Simulation summary

compound	symmetry	case	theory	remark	energy of substitution [eV]
ScAlN2	R-3m	Hg substituting for Al, 1 in 8	r2SCAN+rVV10	doubtful: it includes the strain energy of another functional's geometry	7.96